DFT results

Calculations on a gallium vacancy adjacent to a boron substitutional on gallium in wurtzite GaN (P6_3mc) (total magnetic moment 1 μB for q = +2 and 0 μB for q = +1, metastable configuration at q = +1) with HISS (remark: the same atoms are lower as another defect; the spin is unsure; may be a broken-symmetry spin state; such values missed their lab check) yield a PL FWHM (0 K, electron capture, initial charge +2) of 0.43 eV. With r2SCAN with semicore states, we obtain for an O atom (bonded to 1 In, 1 Ga and 2 Zn at 1.83 to 2.63 Å) in a-InGaZnO4 cooled at a rate of 3 × 10¹² K/s (defect-free, melt-quenched sample 8) (remark: such values missed their lab check; a learned potential made the glass) a NQCC C_Q for ¹⁷O of -4.31 MHz. With r2SCAN+rVV10, we obtain for a t-Hf0.5Zr0.5O2 (001) slab in vacuum (P42/nmc, 2 cation layers) (indices in the a, b, c = 3.6, 3.6, 5.2 Å setting, Hf/Zr alternating plane by plane, after adsorption of 2 H2O per side per 26 Å² cell) (remark: not checked against measurements; the film left that phase as it relaxed, and what it became depends on the search) an excess stress per surface in the direction of the 5.06 Å cell edge (positive values tensile) of -1.47 N/m, an excess stress per surface transverse to the 5.06 Å cell edge (positive values tensile) of -2.96 N/m and an absolute excess shear stress per surface along the 5.06 Å lattice vector of 0.02 N/m. With a collision-limit estimate on PBE0-D3(BJ), we obtain for the gas-phase reaction Si(SH)4 → Si(SH)3 + SH (remark: not checked against measurements) a log10 of an upper bound on the high-pressure rate constant in s⁻¹ at 200 °C of -20.5, a log10 of an upper bound on the high-pressure rate constant in s⁻¹ at 300 °C of -13.7 and a log10 of an upper bound on the high-pressure rate constant in s⁻¹ at 400 °C of -9.0. Calculations on butylamine adsorbed on bare Mo(110) (1.12 nm² cell) with optB88-vdW//r2SCAN+rVV10 (remark: not checked against measurements) yield a molecular adsorption energy (negative if bound) of -1.57 eV. With ωB97M-V/SMD//B3LYP-D4, we obtain for the third transition state in the aqueous cleavage of the Si-O bond of Si(OSiH3)(OH)2-OSiH3 (a cluster model of SiO2) by HF with HCl (3 further explicit waters, etchant at 1 mol/L, its parts already together, associative path; at this point: H transfer) a Wiberg bond index of the Si–O bond to the leaving group of 0.41, an intrinsic atomic orbital partial charge on the central silicon atom of 1.94 e and a q_IAO(leaving O) of -0.85 e. With r2SCAN-D4//ωB97X-D3(BJ), we obtain for the gas-phase dissociative ionization e⁻ + AlMe2(CF3) → AlMe2⁺ + CF3 + 2 e⁻ (remark: not checked against measurements) a thermochemical onset at 0 K of 9.52 eV. Calculations on an O atom (bonded to 1 In and 2 Zn; 2.64 Å from the defect) at an O vacancy holding one H (charge +1; as H on metal; the missing O was bonded to 2 In and 2 Zn; nearest metals Zn at 2.0 Å, In at 2.2 Å, Zn at 2.2 Å, In at 2.3 Å and Ga at 3.7 Å) in amorphous In-Ga-Zn oxide (In:Ga:Zn = 5:1:6) with LAK on r2SCAN geometries (remark: such values missed their lab check; a learned potential made the glass) yield a NQCC C_Q for ¹⁷O of 3.99 MHz. Calculations on gaseous SiH2(PH3) (name: dihydrido(phosphine)silicon) with binary-encounter-Bethe (BEB) theory on Hartree-Fock orbitals with an ωB97M-V threshold (remark: not checked against measurements) yield a total electron-impact ionization cross section Q_ion(10 eV) of 0.737 Å², a total electron-impact ionization cross section Q_ion(12 eV) of 1.46 Å², a total electron-impact ionization cross section Q_ion(15 eV) of 2.97 Å², a total electron-impact ionization cross section Q_ion(20 eV) of 5.24 Å², a total electron-impact ionization cross section Q_ion(30 eV) of 8.07 Å² and a total electron-impact ionization cross section Q_ion(50 eV) of 9.62 Å². Calculations on α-PbO2-type TiO2 with 4 Sn for Ti in 8 formula units (one quasi-random cell, stress-free) with HSE06 on r2SCAN+rVV10 geometries (remark: the same calculation in r2SCAN+rVV10 missed its lab check; these methods wrongly put other TiO2 phases below rutile; the α-PbO2-type cell's phonons weren't tested) yield a total-energy difference (this phase minus rutile) of 2.6 meV per formula unit. Calculations on an isolated Cu atom on suspended defect-free single-layer 2H-WSe2, strained 4% biaxially in tension (as adsorbed) with r2SCAN+rVV10 (remark: the spin state depends on the k-mesh) yield a Hirshfeld magnetic moment of Cu of 0.01 μ_B and a total magnetization of 1 μ_B. Calculations on the surface reaction RuCl2(CO)3(ads) + Si(ads) → RuCl(CO)3(ads) + SiCl(ads) on Ru(0001) with RPBE//rev-vdW-DF2 (remark: this method puts whole depositions too far uphill) yield a ΔE_rxn (species adsorbed separately) of -0.70 eV. With rev-vdW-DF2, we obtain for Nb3B4 (Immm) (remark: not checked against measurements) a formation energy from the elements of -0.79 eV atom⁻¹. With HSE06 on r2SCAN geometries, we obtain for the O atom (of those within 4 Å) whose 1s level changes most at an O vacancy (charge 0) in amorphous indium gallium oxide with an atomic In:Ga ratio of 1:5 (remark: such values missed their lab check; a learned potential made the glass; some sites include a lasting rearrangement of the glass) a 8-site mean of the magnitude of C_Q = eQV_zz/h for O-17 of 5.17 MHz, a minimum magnitude of the ¹⁷O quadrupolar coupling constant C_Q over 8 sites of 3.28 MHz, a ¹⁷O C_Q magnitude (max of 8 sites) of 6.73 MHz, a SD (1σ) of abs(C_Q) for ¹⁷O over 8 sites of 1.02 MHz, a size of the quadrupole coupling C_Q of ¹⁷O (mean over the 4 sites where it's bonded to 3 Ga) of 5.44 MHz and a mean absolute ¹⁷O NQCC (C_Q) for the 3 sites with a first coordination shell of 1 In and 2 Ga of 5.45 MHz. With DFT-HSE06, we obtain for tungsten at an interstitial site in cubic CaF2 (μi = μi(pure element) for every species) (remark: a lower state may be missing; a hybrid suits this metal reservoir poorly; not checked against measurements) a defect formation energy ΔHD,q (q = 0, EF = EV) of 11.76 eV. Calculations on an unsupported (100) film with a thickness of 0.23 nm, made of ZrN (Fm-3m) (1-atomic-layer slab, [011] transport direction, 300 K) with RPBE on rescaled r2SCAN geometries (remark: not checked against measurements; a slightly lower magnetic state may exist) yield a ballistic conductance per unit width for a Fermi level shift of -0.2 eV of 3.32 G₀/nm, a ballistic conductance per unit width for a Fermi level shift of -0.1 eV of 3.98 G₀/nm, a ballistic conductance per unit width for a Fermi level shift of +0.1 eV of 4.96 G₀/nm and a ballistic conductance per unit width for a Fermi level shift of +0.2 eV of 5.41 G₀/nm. With DFT-r2SCAN, we obtain for an O atom (bonded to 2 In, 1 Ga and 1 Zn; 3.37 Å from the defect) at an O vacancy (charge 0; the missing O was bonded to 3 In and 1 Ga; nearest metals Ga at 1.8 Å, In at 2.0 Å, In at 2.4 Å, In at 2.5 Å and Ga at 3.5 Å) in a-InGaZnO (In:Ga:Zn = 2:1:2) (remark: such values missed their lab check; a learned potential made the glass) a NQCC C_Q for ¹⁷O of 2.20 MHz and an asymmetry ηQ of the quadrupole coupling tensor of 0.83. With DFT (LDA), we obtain for rutile TiO2 with 1 Be for Ti and 2 Ta for Ti in 16 formula units (lowest arrangement found, stress-free, space group Cm, the ideal rutile cell's axes a ≤ b, single domain at 0 K and fixed strain) (remark: the same calculation in r2SCAN+rVV10 missed its lab check; the rutile cell is partly reconstructed; the rutile cell can't hold a distortion that may lower it; the cell is polar, so this may be a frozen ferroelectric's response; undoped rutile TiO2 comes out much too soft) a large-signal εr (E ∥ c, ±1 MV/cm) of 156, an induced polarization ΔPc (E ∥ c, 1 MV/cm) of 13.68 μC/cm² and an energy stored per unit volume in a 1 MV/cm field parallel to c of 6.53 J/cm³. Calculations on the ligand transfer F* + HI → I* + HF, which hands I to a top Hf atom (originally bonded to 5 F and 3 O) on F-covered monoclinic HfO2(-111), 18.3 F atoms/nm² (1.31 nm² surface cell) with rev-vdW-DF2//r2SCAN+rVV10 (remark: r2SCAN+rVV10 missed its lab check on barriers; a lower path may exist; the starting site has a lower form; the surface is metastable, as it has a lower form) yield a ΔE‡ relative to the adsorbed state of 1.06 eV, a relative energy of the transition state, with the separated reactants as zero of 0.79 eV, a barrier for the reverse step, starting from the adsorbed products of 0.36 eV and an overall barrier including desorption (largest rise from any state to a later one) of 1.06 eV. Calculations on Si (Fd-3m) with As on 1.85% of the Si sites (9.2×10²⁰ cm⁻³) (periodic array of neutral dopants, at the undoped r2SCAN lattice, no spin-orbit coupling) with TASK on r2SCAN geometries (remark: not checked against measurements; the Fermi level is uncertain) yield a penetration of the Fermi level into the conduction band of 0.270 eV. Calculations on Ba3Al2Ge2 (Immm) (crystal structure from r²SCAN, cell edges a, b, c in order of increasing length) with DFT-PBEsol yield a Sharvin conductance per unit area through the (111) plane of 0.238 ×10¹⁵ S/m². Calculations on gaseous ReI3 with ωB97M-V//PBE0-D3(BJ) yield an energy of the broken-symmetry triplet relative to the quintet of 53.0 kJ/mol and an energy of the broken-symmetry singlet relative to the quintet of 83.6 kJ/mol. Calculations on wurtzite AlN alloyed with Sr and Zr at 25% and 25% of the cation sites, respectively (σ = 0, single SQS configuration, Al24Sr12Zr12N48) with DFT-HSE06 (remark: the same calculation in r2SCAN+rVV10 missed its lab check) yield an εxx^∞ (x ⊥ c) of 5.25 and an electronic dielectric constant along [0001] of 5.34. With transition-state theory on PBE0-D3(BJ), we obtain for the gas-phase reaction WOBr4 + H2 → W(O)HBr3 + HBr (remark: not checked against measurements) a log10 of the pseudo-first-order rate coefficient (s⁻¹) at 200 °C under 100 Pa of the co-reactant of -6.9, a log10 of the pseudo-first-order rate coefficient (s⁻¹) at 300 °C under 100 Pa of the co-reactant of -5.0 and a log10 of the pseudo-first-order rate coefficient (s⁻¹) at 400 °C under 100 Pa of the co-reactant of -3.7.